Formula; Symmetry; Theory; Remark; Direct absorption edge (α = 1 μm⁻¹) [eV]; Calculated E_onset − Eg [eV]; Direct absorption edge (α = 10 μm⁻¹) [eV]; Direct absorption coefficient at 589 nm [per μm]; Limiting efficiency of a 0.5-micrometre-thick solar cell based on the direct absorption spectrum [%]
YSb3O9; Cmcm; r2SCAN shifted to the HSE06 gap; -; 4.40; 0.86; 5.13; 0.00; 0.0
CaBiO(PO4); P-1, no. 2; r2SCAN shifted to the HSE06 gap with spin–orbit coupling; -; 4.55; 0.10; 4.99; 0.00; 0.0
K2SmYS4; P2/m, no. 10; r2SCAN+rVV10 shifted to the HSE06 gap; 4f levels left out; 3.76; 0.57; 3.90; 0.00; 0.5
LaGeSbO6; P312; r2SCAN shifted to the HSE06 gap; -; 5.86; 0.34; 6.34; 0.00; 0.0